Computed values

compound; system; method; height of the nitrogen atom over the uppermost atoms of the pristine surface [angstrom]; nearest-neighbor N–Nb distance [angstrom]; N Bader charge [e]
N adatom on Nb(110); N areal density 1.6 nm⁻², minimum-energy site; rev-vdW-DF2; 0.21; 2.01; -1.54